Computed values

## amorphous InGaZnO4 of low density (5.53 g/cm³), O atom (bonded to 2 In and 1 Zn; to 2 In and 2 Zn without the defect; 2.97 Å from the defect) at interstitial H (charge +1; as a hydroxyl; nearest metals Zn at 2.6 Å, In at 2.7 Å, In at 2.8 Å, Ga at 3.2 Å and Ga at 3.2 Å)
LAK on r2SCAN geometries results
remark: such values missed their lab check; a learned potential made the glass; includes a lasting rearrangement of the glass
quadrupole coupling C_Q of ¹⁷O: -4.40 MHz